At the DFT-PBEsol level, zincblende Si0.5Ge0.5 ((110) biaxial strain, ε = +1%) shows a computed lowest direct bandgap of 1.375 eV. According to rev-vdW-DF2, trigonal Al3PAs2 (No. 156) (uniaxial [1-100] strain of -1%) has a computed lowest direct bandgap of 2.162 eV. At the hybrid DFT (HSE06) level, tetragonal GaNbO4 (No. 82) shows a computed lowest direct bandgap of 6.576 eV. At the hybrid DFT (HSE06) level, monoclinic Sc2InYN4 (No. 10) shows a computed lowest direct bandgap of 1.877 eV. At the PBEsol0 level, monoclinic CaPdO3 (No. 12) shows a computed lowest direct bandgap of 4.055 eV. At the DD-RSH-CAM level, thortveitite-type In2Ge2O7 (C2/m) (+2.4% shear strain between [100] and [010]) shows a computed lowest direct bandgap of 5.649 eV. Measurements on unstrained In2Ge2O7 (C2/m) find a band gap of 4.43 eV. According to PBE0, dreyerite (BiVO4) (uniaxial [100] strain of -0.8%) has a computed lowest direct bandgap of 4.556 eV, a strain-induced change in total energy of 0.488 meV/atom and a stress along the uniaxial loading direction (positive for tension) of -1.390 GPa. At the M08-HX level, Sr3Sc2O5S (P4/mmm) (+0.75% biaxial strain in the (001) plane) shows a computed lowest direct bandgap of 6.864 eV. At the N12 level, KCuTe (Cmcm) shows a computed lowest direct bandgap of 2.048 eV. At the r2SCAN+D3(BJ)-ATM level, trigonal HfSn4S6Se4 (No. 156) (+1.5% biaxial strain in (0001), no Poisson relaxation) shows a computed lowest direct bandgap of 1.228 eV. According to HISS, orthorhombic BeCd2O3 (No. 44) has a computed lowest direct bandgap of 2.736 eV. At the PBEsol0 level, cubic InN (ε = +2.4% along [111], all other strain components zero) shows a computed lowest direct bandgap of 0.891 eV. As measured, unstrained InN (zincblende, F-43m) has a band gap of 0.61 eV (direct).